Calculated properties

[r2SCAN+SOC] C2Hf3N2Zr in R3m, neutral C vacancy (next to 6 Hf), 32-atom cell, from the pure elements: formation enthalpy = 2.47 eV
[LDA] As2In5Sb3 in C2/m, neutral Sb on the In site (site 3 of 3), 30-atom cell, from the pure elements (remark: doubtful: it includes the strain energy of another functional's geometry): formation enthalpy = 0.16 eV
[PBEsol] CsRbSe4Y2 in P-6m2, neutral Se vacancy (site 2 of 2), 32-atom cell, from the pure elements (remark: doubtful): formation enthalpy = 4.45 eV
[vdW-DF-C09] AuCa2Sr2 in C2/m, neutral Au vacancy, 30-atom cell, from the pure elements (remark: doubtful: it includes the strain energy of another functional's geometry): formation enthalpy = 2.06 eV
[SevenNet-l3i5 (machine-learned potential)] AuBe5-type Ni5U, neutral U on the Ni site (6-fold site), 24-atom cell, Ni-rich: formation enthalpy = 2.52 eV
[TM] Ti7Al in Fm-3m, neutral Ti vacancy (next to 2 Al and 10 Ti), 32-atom cell, Ti-rich (remark: doubtful: it includes the strain energy of another functional's geometry): formation enthalpy = 2.46 eV
[r2SCAN] GaAl6As7 in I-4m2, neutral As vacancy (site 4 of 4), 28-atom cell, from the pure elements: formation enthalpy = 4.29 eV
[r2SCAN] BiOS in I4/mmm, neutral Bi vacancy, 30-atom cell, from the pure elements: formation enthalpy = 3.31 eV
[PET-OMat-S (machine-learned potential)] BaLi2Sb2Sr in P-3m1, neutral Sr on the Li site, 24-atom cell, from the pure elements: formation enthalpy = 1.02 eV
[LDA] GeMg3N8Si4 in C2, neutral Mg on the Si site (site 2 of 3), 32-atom cell, from the pure elements (remark: doubtful: it includes the strain energy of another functional's geometry): formation enthalpy = 0.52 eV
[WC] hexagonal LaH3O3 in P63/m, neutral Li interstitial, 28-atom cell, from the pure elements (remark: doubtful: it includes the strain energy of another functional's geometry): formation enthalpy = 0.37 eV
[PBEsol] Ti2Ta2Ge3Si5 in C2, neutral Si vacancy (next to 1 Ge, 4 Si, 3 Ta and 2 Ti), 24-atom cell, from the pure elements: formation enthalpy = 2.35 eV